Calculated properties

8-formula-unit CaTiO3 perovskite supercell with 4 Bi substituted for Ca and 4 Sc for Ti, unstressed Cc phase, one quasi-random configuration, a ≤ b ≤ c in the pseudocubic frame by LDA (remark: not checked against measurements) => unit-cell dimension a 3.894 Å, b-axis lattice constant 3.894 Å, lattice constant c 3.918 Å, V per formula unit 59.41 Å³
beta-N4Si3, C(Si)–V(N), 3-coordinate N site, mean N–Si bond length 1.73 Å, spin-only moments 0 μB (charge +1) and 1 μB (charge 0) by r2SCAN (remark: such barriers missed their lab check, and real ones can be far lower) => classical hole capture barrier at charge 0 from the configuration coordinate diagram 0.44 eV, Marcus-theory energy barrier to hole capture, initial charge 0 0.54 eV
Al in place of Zr paired with a vacancy of O at the 180° domain wall on (010) in polar orthorhombic (Pca21) ZrO2, with the tetragonal pattern reversed and the polar layers in register, which is locally Pbca, charge +1, defect at (0, 0, 0) and (-0.25, -0.25, -0.25) of the non-polar parent's cell, 3-fold O site, one defect per 54 Å² of wall, wall moving with oxygen crossing the cation plane by HSE06 on r2SCAN+rVV10 geometries (remark: not checked against measurements; the defect partly reverses its neighbours; the defect changes its form as the wall passes; a layer can be half reversed, so the wall's places are only nominal; a lower form, in which an atom hops or much of the host moves, isn't counted; uncorrected for its images' field, which can attract the wall) => activation energy of the single wall step that crosses the defect, taken in the easier direction 0.460 eV, migration barrier for the domain-wall step through the defect, harder direction 0.575 eV, highest overall energy barrier for domain-wall motion past the defect in the easier direction 1.130 eV, overall activation energy for the domain wall to cross the defect, harder direction 1.489 eV
bare (100)-oriented TiN surface, one impact of a neutral 25 eV Ar atom, normal impact, line of incidence missing the top N by 1.08 Å and the Ti 0.2 Å below the top by 1.12 Å, substrate at 0 K, z measured downward from the highest host atom, z < 0 above by r2SCAN molecular dynamics (remark: one trajectory, not a mean) => projectile depth at 1.2 fs -3.92 Å, projectile depth at 7.1 fs -3.27 Å, projectile depth at 13 fs -2.62 Å, projectile depth at 19 fs -1.97 Å, projectile depth at 25.5 fs -1.33 Å, projectile depth at 30.4 fs -0.97 Å
IrSi [Pnma], Sn migration by the vacancy mechanism, on Si's site, paired with a vacancy of Si, axes b < a < c, rich limits set by the pure elements or spontaneous vacancies, ignoring other compounds by r2SCAN (remark: this method missed its lab check; an upper bound; diffusion in real samples may be far faster) => diffusion activation energy at the equilibrium vacancy concentration under Ir-rich conditions 3.15 eV, diffusion activation energy at the equilibrium vacancy concentration under Si-rich conditions 4.61 eV
non-crystalline In-Ga oxide of metal composition In:Ga = 1:5, O atom (bonded to 1 In and 2 Ga at 1.84 to 2.07 Å), defect-free, melt-quenched sample 4 by r2SCAN (remark: such values missed their lab check; a learned potential made the glass) => NQCC C_Q for ¹⁷O 4.62 MHz, η_Q 0.63
V_Si near the interface of HfO2-capped SiO2 on Si(110), 2.8 Å inside the Si from Si/SiO2 interface 1 (top (110) face of Si), site with 4 bonds to Si by TASK (remark: one site in one model; one charge is only metastable; includes a wider rearrangement of the stack; the same calculation in HSE06 missed its lab check) => Fermi energy relative to the Si VBM at which charge states +1 and 0 are equally stable -0.76 eV
amorphous mixed oxide of indium, gallium and zinc in the atomic proportions 2:1:3, Zn atom (with a share of the trapped electrons; neighbours O at 2.02, 2.08 and 2.10 Å; nearest metal Zn at 2.43 Å; 1.63 Å from the defect) at an O vacancy (charge 0; the missing O was bonded to 1 In, 1 Ga and 2 Zn; nearest metals Zn at 1.6 Å, Zn at 1.6 Å, In at 2.0 Å, Ga at 2.3 Å and Zn at 3.3 Å) by r2SCAN (remark: a learned potential made the glass) => excess s-electron population in the atomic sphere over that of the same atom in the absence of the defect 0.09
WN/o-Hf0.5Zr0.5O2/WN stack in short circuit ((001)-oriented Pca2_1 film, N-terminated (0001) electrodes), 8 cation layers, ordered cation arrangement, NiAs-type WN pseudomorphic to the film, single ferroelectric domain, abrupt junctions, P relative to centrosymmetric cubic fluorite by PBEsol with a finer k-mesh on r2SCAN+rVV10 geometries (remark: the same calculation in HSE06 missed its lab check; the electrode is strained by up to 7.2%; the relaxation didn't fully converge; an electrode reconstructed) => electron injection barrier at the electrode from which the polarization points away 0.99 eV, electron barrier Φ_e at the interface with positive bound polarization charge 2.78 eV, p-type Schottky barrier with polarisation pointing towards the interface 1.30 eV
wurtzite GaN [P63mc], Ru on Ga's site, charge 0, spin 1/2, about Cs symmetry, nucleus: Ga with 4 N at 1.94 to 1.95 Å, 3.24 Å from the atom with the most spin, mean of 2 alike by r2SCAN on HSE06 geometries => e²qQ/h for ⁶⁹Ga -2.77 MHz, integrated spin magnetization in the atom's Voronoi volume 0.011 electrons
HfO2/SiO2 bilayer on (001)-oriented Si0.5Ge0.5 epitaxially strained to the Si lattice, Hf atom (bonded to 6 O at 1.95 to 2.48 Å; 0.8 Å into the amorphous SiO2 from the SiO2/HfO2 interface nearest the channel's lower face) in a stack by HSE06 ΔSCF (remark: atoms' shifts narrowly missed their lab check; one small model of the interface; the alloy is an ordered stand-in; a final state kept from drawing electrons into an empty level; the frozen core made Hf's shifts 21% too large in test molecules; includes this model's interface dipole) => Hf 4f CLS vs. mean BE inside a-HfO2 0.48 eV
GaAlAs2 (P-4m2) doped with cadmium to 6.8×10²⁰ cm⁻³ (6.25% of the aluminum sites), ordered alloy, periodic dopants in charge state q = 0, undoped lattice parameters from r2SCAN, w/o SOC by HSE06 on r2SCAN geometries (remark: this method missed its lab check) => optical bandgap increase with E_F lowered rigidly in the undoped host bands to give the same hole count 0.254 eV, plasma effective mass of holes (undoped host, rigid bands, same carrier density) 0.470 m_e, unscreened ħω_p (undoped host, rigid bands, same hole concentration) 1.42 eV
bare Al(100), one impact of a neutral 25 eV Ar atom, incident along the normal, aimed at a point 0.1 Å from the highest Al atom, on a line that passes 0.10 Å from Al at the top and 1.90 Å from Al 2.1 Å below the top, slab at 0 K by RPBE on r2SCAN geometries (remark: not checked against measurements; one trajectory, not a mean) => E(relaxed slab) + E(departed species at rest) − E(initial slab) − E(free projectile) 1.20 eV
amorphous mixed oxide of indium, gallium and zinc in the atomic proportions 1:3:2, O atom (bonded to 2 Ga and 1 Zn; 3.72 Å from the defect) at interstitial H (charge +1; as a hydroxyl; nearest metals Ga at 2.4 Å, Zn at 2.6 Å, In at 3.0 Å, Ga at 3.1 Å and Zn at 3.3 Å) by HSE06 on r2SCAN geometries (remark: such values missed their lab check; a learned potential made the glass) => NQCC C_Q for ¹⁷O 4.10 MHz
second intermediate in the aqueous cleavage of the Si-Si bond of Si(OH)F-Si on an edge of a ten-atom cage cut from silicon and capped with H, as on a (100) face (a cluster model of silicon) by NH2O⁻, 3 further explicit waters, etchant at 1 mol/L, associative path; at this point: with the bond broken and a new group on the center by ωB97M-V/SMD//B3LYP-D4 => IAO partial charge of the central Si 1.60 e, IAO charge on the leaving Si -0.39 e
F atom transfer from adsorbed CH3F to the Al-terminated NiAl(100) surface, leaving CH3* by harmonic transition-state theory on RPBE//rev-vdW-DF2 (remark: a structure isn't fully relaxed; the program warned about an electronic state) => log10 of the forward rate constant in s⁻¹ at 200 °C 11.2, log10 of the forward rate constant in s⁻¹ at 300 °C 11.6, log10 of the forward rate constant in s⁻¹ at 400 °C 11.8, log₁₀(k_−1/s⁻¹), reverse step, per site with θ = 1 for each reacting adsorbate, T = 300 °C -16.0, log₁₀ of the surface reaction probability per collision from the gas phase at 300 °C -3.6
ordered Hf0.5Zr0.5O2 [Cmmm, no. 65], point defect Ba(Zr) by r2SCAN (remark: this charge state isn't settled) => d_NN(Ba–O) at q = +2 2.38 Å, displacement of Ba from the lattice site in charge state +2 0.80 Å, d_NN(Ba–O) at q = -1 2.40 Å, displacement of Ba from the lattice site in charge state -1 0.52 Å, d_NN(Ba–O) at q = -2 2.41 Å, displacement of Ba from the lattice site in charge state -2 0.35 Å
B1 PbSe, point defect Ti(i) by r2SCAN+rVV10 => d_NN(Ti–Se) at q = +3 2.52 Å, d_NN(Ti–Se) at q = +2 2.46 Å
initially unpassivated tungsten (100) surface with fluorine adsorbed to an areal density of 5.0 atoms/nm², reaction HF(g) → F(surface) + 1/2 H2(g), cell area 0.80 nm² by r2SCAN+rVV10 (remark: this method missed its lab check; r2SCAN+rVV10's magnetism here may be an artefact) => average reaction energy from zero to this coverage -1.97 eV
monoclinic O2Zr, Cl(O)–F(O), charge +1, spin 1/2, on the O site with 3 Zr at a mean 2.09 Å and the O site with 3 Zr at a mean 2.09 Å, about C1 symmetry, nucleus: Zr with 5 O at 2.11 to 2.21 Å, 1 F at 2.30 Å and 1 Cl at 2.45 Å, with the most spin by DD-PBE0 on HSE06 geometries (remark: hardly checked against measurements for such a metal; much of the isotropic part may be the PAW potential's error; the isotropic part is numerically unsure by about 3 MHz; the orbital term is left out, and may be large; the isotropic part lacks core polarization) => ⁹¹Zr Fermi contact term A_iso 94.0 MHz
amorphous mixed oxide of indium, gallium and zinc in the atomic proportions 1:4:1, Ga atom (bonded to 4 O; 3.91 Å from the defect) at an O vacancy (charge 0; the missing O was bonded to 1 In and 2 Ga; nearest metals In at 1.2 Å, Ga at 1.6 Å, Ga at 3.2 Å, Ga at 3.3 Å and Ga at 3.4 Å) by LAK on r2SCAN geometries (remark: such values missed their lab check; a learned potential made the glass; includes a lasting rearrangement of the glass) => ⁷¹Ga quadrupolar coupling constant C_Q -18.5 MHz
Si dangling bond with two Si back bonds and one O back bond near the Si(001)/HfO2 interface after S addition, 0.5 Å beneath the top (001) surface of Si in contact with HfO2, interface 1 by TASK (remark: one site in one model; one charge is only metastable; a lower structure may be missing; the passivant also bonds to other atoms; the same calculation in HSE06 missed its lab check) => Fermi energy relative to the Si VBM at which charge states 0 and -1 are equally stable -0.08 eV
gas-phase dissociative ionization e⁻ + Ni(OH)(dmamp) → Ni(OH)⁺ + dmamp + 2 e⁻, dmamp: 1-dimethylamino-2-methyl-2-propoxo by r2SCAN-D4//ωB97X-D3(BJ) (remark: not checked against measurements) => thermochemical threshold E_th(0 K) 12.76 eV
Se-site-doped ZnSe (F-43m) with 6.9×10²⁰ Br atoms per cm³ (3.12% of that sublattice), neutral dopants arranged periodically, fixed undoped r2SCAN cell, without spin-orbit interaction by LAK on r2SCAN geometries (remark: not checked against measurements; the sampled k-points may miss some valleys) => Fermi energy E_F above the conduction-band minimum (CBM) 1.052 eV